Computed values

Al₄CuNi₂ in R3̄m, rhombohedral, (112̄0) slab, film thickness 4.1 Å; rMS-RPBEl; WF 4.54 eV